Calculated properties

When the etch step (*CH2)(*O)2SiF + HF(g) + NH3(g) → (*CH2)(*O)SiF2 + *OH + NH3(g) (HF breaking the Si-O back bond, with NH3 as the proton's relay; CH2 in place of one of the site's O neighbours) on OH-terminated SiO$_{2}$(101) (α-cristobalite, single silanols, 4.9 OH nm⁻²) (1.63 nm² cell) is calculated with r²SCAN+rVV10 (remark: a lower adsorbed state, with the proton already passed, may exist), the ΔZPE‡ (relative to the adsorbed state) is 0.05 eV and the E$_{coads}$(with ZPE) − E$_{coads}$(without ZPE) for both molecules before reaction is 0.15 eV.
We ran rev-vdW-DF2 on CH$_{2}$CHCCH$_{2}$ on Mo(110) and found that its nearest surface Mo distance from adsorbate C is 2.13 Å, its nearest surface Mo distance from adsorbate H is 2.05 Å, its maximum C–H bond distance in the adsorbate is 1.16 Å and its longest C–C bond in the adsorbed species is 1.48 Å.